First-principles data

According to PET-OMat-S (machine-learned potential), Sr3Cd2SnGe in No. 12 has a transverse speed of sound in a polycrystal of 1.682 km/s and an elastic Debye temperature of 175.2 K.
At the SevenNet-l3i5 (machine-learned potential) level, NiTa3Nb2Ru6 in P4mm shows an energy of formation of -0.25 eV/atom.